gaseous WCl2Br (name: bromodichlorotungsten) was studied in ωB97M-V//ωB97X-D3(BJ), where its tungsten 5d content of the orbital vacated by vertical electron removal equals 74 %, its chlorine 3p content of the orbital vacated by vertical electron removal equals 24 % and its RMS radius of the orbital vacated by vertical ionization equals 1.6 Å. Within ωB97M-V//ωB97X-D3(BJ), gaseous WF3(NH2) (name: amidotrifluorotungsten) is found to have a tungsten 5d content of the orbital vacated by vertical electron removal of 69 %, a tungsten 6s content of the orbital vacated by vertical electron removal of 28 % and an RMS radius of the orbital vacated by vertical ionization of 1.4 Å. Within ωB97M-V//ωB97X-D3(BJ), gaseous WCl5(SMe2) (name: pentachloro(dimethyl sulfide)tungsten) is found to have a tungsten 5d content of the orbital vacated by vertical electron removal of 63 %, a chlorine 3p content of the orbital vacated by vertical electron removal of 34 % and an RMS radius of the orbital vacated by vertical ionization of 1.8 Å. Within ωB97M-V//ωB97X-D3(BJ), gaseous WOI (name: iodooxotungsten) is found to have a tungsten 5d content of the orbital vacated by vertical electron removal of 37 %, a tungsten 6s content of the orbital vacated by vertical electron removal of 36 %, an oxygen 2p content of the orbital vacated by vertical electron removal of 11 %, an iodine 5p content of the orbital vacated by vertical electron removal of 11 %, a fraction of the orbital vacated by vertical ionization not spanned by the occupied free-atom shells of 6 % and an RMS radius of the orbital vacated by vertical ionization of 1.7 Å. gaseous W(CO)5(PH3) (name: pentacarbonyl(phosphine)tungsten) was studied in ωB97M-V//ωB97X-D3(BJ), where its tungsten 5d content of the orbital vacated by vertical electron removal equals 64 %, its oxygen 2p content of the orbital vacated by vertical electron removal equals 18 %, its carbon 2p content of the orbital vacated by vertical electron removal equals 12 % and its RMS radius of the orbital vacated by vertical ionization equals 2.0 Å. gaseous WF4Cl (name: chlorotetrafluorotungsten) was studied in ωB97M-V//ωB97X-D3(BJ), where its tungsten 5d content of the orbital vacated by vertical electron removal equals 63 %, its fluorine 2p content of the orbital vacated by vertical electron removal equals 20 %, its chlorine 3p content of the orbital vacated by vertical electron removal equals 11 %, its fraction of the orbital vacated by vertical ionization not spanned by the occupied free-atom shells equals 5 % and its RMS radius of the orbital vacated by vertical ionization equals 1.5 Å. gaseous W(CO)5(N2) (name: pentacarbonyl(dinitrogen)tungsten) was studied in ωB97M-V//ωB97X-D3(BJ), where its tungsten 5d content of the orbital vacated by vertical electron removal equals 63 %, its oxygen 2p content of the orbital vacated by vertical electron removal equals 18 %, its carbon 2p content of the orbital vacated by vertical electron removal equals 12 %, its nitrogen 2p content of the orbital vacated by vertical electron removal equals 5 % and its RMS radius of the orbital vacated by vertical ionization equals 2.0 Å. gaseous W(C6H6)(CO)2 (name: (benzene)dicarbonyltungsten) was studied in ωB97M-V//ωB97X-D3(BJ), where its tungsten 5d content of the orbital vacated by vertical electron removal equals 69 %, its carbon 2p content of the orbital vacated by vertical electron removal equals 15 %, its oxygen 2p content of the orbital vacated by vertical electron removal equals 11 % and its RMS radius of the orbital vacated by vertical ionization equals 1.8 Å. Within ωB97M-V//ωB97X-D3(BJ), gaseous W(CO)2 (name: dicarbonyltungsten) is found to have a tungsten 5d content of the orbital vacated by vertical electron removal of 68 %, an oxygen 2p content of the orbital vacated by vertical electron removal of 19 %, a carbon 2p content of the orbital vacated by vertical electron removal of 11 % and an RMS radius of the orbital vacated by vertical ionization of 1.7 Å. gaseous WCl2(NH2) (name: amidodichlorotungsten) was studied in ωB97M-V//ωB97X-D3(BJ), where its tungsten 5d content of the orbital vacated by vertical electron removal equals 74 %, its chlorine 3p content of the orbital vacated by vertical electron removal equals 24 % and its RMS radius of the orbital vacated by vertical ionization equals 1.6 Å. gaseous WH2Cl2 (name: dichlorodihydridotungsten) was studied in ωB97M-V//ωB97X-D3(BJ), where its tungsten 5d content of the orbital vacated by vertical electron removal equals 74 %, its chlorine 3p content of the orbital vacated by vertical electron removal equals 23 % and its RMS radius of the orbital vacated by vertical ionization equals 1.6 Å. gaseous W(CO)(PH3) (name: carbonyl(phosphine)tungsten) was studied in ωB97M-V//ωB97X-D3(BJ), where its tungsten 5d content of the orbital vacated by vertical electron removal equals 66 %, its oxygen 2p content of the orbital vacated by vertical electron removal equals 16 %, its carbon 2p content of the orbital vacated by vertical electron removal equals 11 % and its RMS radius of the orbital vacated by vertical ionization equals 1.7 Å. gaseous W(CO)(NO) (name: carbonyl(nitrosyl)tungsten) was studied in ωB97M-V//ωB97X-D3(BJ), where its tungsten 5d content of the orbital vacated by vertical electron removal equals 71 %, its oxygen 2p content of the orbital vacated by vertical electron removal equals 15 %, its carbon 2p content of the orbital vacated by vertical electron removal equals 12 % and its RMS radius of the orbital vacated by vertical ionization equals 1.6 Å. gaseous WI (name: tungsten monoiodide) was studied in ωB97M-V//ωB97X-D3(BJ), where its tungsten 5d content of the orbital vacated by vertical electron removal equals 70 %, its iodine 5p content of the orbital vacated by vertical electron removal equals 28 % and its RMS radius of the orbital vacated by vertical ionization equals 1.8 Å.